crystal, space group, case, functional, result
PdPtSi2, Pmn2_1, +2.4% uniaxial strain along [100], PBE, average DOS within approximately ±0.2 eV of the Fermi level 0.225 states/eV per atom
Li2NaRbO2, Pmn2_1, -, PBEsol, calculated min. direct gap 1.640 eV